DFT results

According to optB88-vdW on rev-vdW-DF2 geometries, an ordered monolayer of the carboxylic acid C12H25NO2 (R-COOH → RCOO* + ½ H2, R = 11-aminoundecyl) on bare Cu(111) substrate (1-molecule cell, 3.64 molecules/nm²) (remark: this kind of calculation missed its lab check; such changes were mostly too negative; noisy by about 0.05 eV) has an overlayer-induced change in work function ΔW of -1.49 eV.

At the rev-vdW-DF2 level, an ordered monolayer of the amine C4H11N (R-NH2 → RNH2*, R = butyl) on clean alpha-Al<sub>2</sub>O<sub>3</sub> (0001) (1-molecule cell, 2.56 molecules/nm²) (remark: this kind of calculation missed its lab check; such changes were mostly too negative) shows a surface-dipole contribution to the work function change on coating (vacuum-level step, no band bending) of -1.51 eV.

According to rev-vdW-DF2, an ordered monolayer of the amine C4H11N (R-NH2 → RNH2*, R = butyl) on (-111) face of bare monoclinic HfO<sub>2</sub> (1-molecule cell, 2.29 molecules/nm²) (remark: this kind of calculation missed its lab check; such changes were mostly too negative) has a surface-dipole contribution to the work function change on coating (vacuum-level step, no band bending) of -1.43 eV.

At the BEEF-vdW on rev-vdW-DF2 geometries level, an ordered monolayer of the alcohol C4H10O (R-OH → RO* + ½ H2, R = butyl) on bare W(110) substrate (2-molecule cell, 4.04 molecules/nm²) (remark: this kind of calculation missed its lab check; such changes were mostly too negative) shows an overlayer-induced change in work function ΔW of -2.13 eV.